DFT results

crystal & case & theory & remark & transition level above valence band of amorphous Al2O3 (+1/-1) [eV] \\
\hline
an O vacancy with added F near the interface of amorphous Al2O3 on amorphous SiO2 & 0.6 Å into the amorphous Al2O3 from interface 1 & r2SCAN & one site in one model; the glass itself may hold the carrier; includes a wider rearrangement of the stack; an unsure charge correction; the same calculation in HSE06 missed its lab check & 3.60 \\